DFT results

formula	symmetry	case	theory	remark	binding energy of interstitial hydrogen to the vacancy excluding ZPE (positive for attraction) [eV]	interstitial H–vacancy binding energy including zero-point energy (positive = attractive) [eV]
moly disilicide (MoSi2)	No. 139	bound H–vacancy pair, with the vacancy on the Si site,, H adjacent to 1 Mo and 4 Si	DFT-r2SCAN	not checked against measurements	1.63	1.70